formula	space group	functional	hyperbolic window width [eV]	⟨ε_2^inter⟩ (800–2500 nm)
Rh2AuAl3	P4/mmm	DFT-r2SCAN	0.00	37